Task: estimate the PET-OMat-S (machine-learned potential) result for tetragonal In$_{3}$Os (P4$_{2}$/mnm).
Answer: polycrystalline shear modulus in the Voigt-Reuss-Hill approximation 52.97 GPa, Hill-averaged Young's modulus 133.5 GPa, C11 159.6 GPa, C12 62.31 GPa, C13 68.35 GPa and C33 123.5 GPa

Q: What does PET-OMat-S (machine-learned potential) give for GeSi2 (P3m1) (+2.4% uniaxial strain along [0001])?
A: The mean atomic volume is 21.8 Å³ per atom.

Q: What does PET-OMAD-S (machine-learned potential) give for cubic Cu$_{4}$RhMo (F-43m)?
A: The polycrystalline shear modulus in the Voigt-Reuss-Hill approximation is 81.34 GPa, the Hill-averaged Young's modulus is 216.1 GPa, the C11 is 326.6 GPa, the C12 is 151.5 GPa, the C44 is 77.44 GPa and the polycrystalline Poisson's ratio ν (Hill average) is 0.328.

Q: What does DFT-PBEsol give for cubic RhLaLiSb (F-43m) (remark: doubtful)?
A: The harmonic average of the effective mass of holes over crystal directions is 0.353 mₑ.

Task: estimate the DFT-PBEsol result for tetragonal HfSiS$_{4}$ (I4$_{1}$/amd) (remark: without LO-TO splitting).
Answer: highest-frequency Γ mode without LO–TO splitting 579 cm^-1

Q: What does DFT-HSE06 give for monoclinic In$_{2}$Li$_{2}$Se$_{3}$Te (C2) (at the lattice parameters of Li$_{2}$Ga$_{2}$Se$_{3}$Te)?
A: The theoretical smallest valence-to-conduction band gap at the same k-point is 2.566 eV.

Task: estimate the DFT-r2SCAN result for rhombohedral Y$_{2}$TeH$_{4}$ (R-3m).
Answer: E$_{f}$ -0.97 eV/atom

Q: What does DFT-PBEsol give for trigonal TiTa$_{3}$C$_{2}$ (P-3m1)?
A: The mean atomic volume is 13.4 Å³ per atom.

Q: What does MACE-MPA-0 (machine-learned potential) give for tetragonal platinum(II) sulfate (I-4)?
A: The C44 is 12.56 GPa, the polycrystalline Poisson's ratio ν (Hill average) is 0.243, the longitudinal wave speed c$_{L}$ in a polycrystal is 3.852 km/s, the speed of sound (shear waves, polycrystal) is 2.245 km/s and the Debye characteristic temperature from elastic data is 311.2 K.

Q: What does DFT-HSE06 give for monoclinic HfMn$_{2}$GeN$_{4}$ (Cm) (remark: not the ground state)?
A: The mean atomic volume is 15.2 Å³ per atom.

Q: What does DFT-r2SCAN give for Ag5Sn (P-62m) (-1% biaxial strain in the (0001) plane)?
A: The mean density of states in a window of roughly ±0.2 eV centred on E$_{F}$ is 0.302 states/eV per atom, the strain energy E$_{s}$ is 1.953 meV/atom and the half-trace of the in-plane stress tensor (compression negative) is -1.879 GPa.

Q: What does HSE06+D3(BJ) give for trigonal ordered PtS$_{0.75}$Se$_{1.25}$ (P3m1) (under biaxial strain of +1% in the (0001) plane) (remark: doubtful: it relaxed to a cell whose proportions differ from the given one's by over 8%)?
A: The mean density of states in a window of roughly ±0.4 eV centred on E$_{F}$ is 0.174 states/eV per atom, the strain energy E$_{s}$ is 2.749 meV/atom and the half-trace of the in-plane stress tensor (compression negative) is 2.385 GPa.

Task: estimate the DFT-HSE06 result for CsRbSb2F8 (C2).
Answer: theoretical VBM–CBM gap 5.68 eV

Q: What does MACE-MPA-0 (machine-learned potential) give for orthorhombic CoCsS$_{2}$ (Immm) (remark: doubtful: it relaxed to a cell whose proportions differ from the given one's by over 8%)?
A: The E$_{f}$ is -0.71 eV/atom.

Q: What does DFT-PBEsol give for rhombohedral Mo$_{3}$W$_{4}$ (R3m)?
A: The mean atomic volume is 15.5 Å³ per atom.

Task: estimate the MACE-MPA-0+D3(BJ) (machine-learned potential) result for hexagonal GaInSSe (P6$_{3}$mc) (+1.5% [1-100]/[0001] shear strain) (remark: without LO-TO splitting).
Answer: highest-frequency Γ mode without LO–TO splitting 286 cm^-1